DFT results

| formula | functional | band offset VBM(InAs) − VBM(Sb2Se3) [eV] | band offset CBM(InAs) − CBM(Sb2Se3) [eV] |
|---|---|---|---|
| F-43m InAs(100) on Pnma Sb2Se3(100) | r²SCAN+rVV10 with HSE06 band edges | 1.13 | 0.0822 |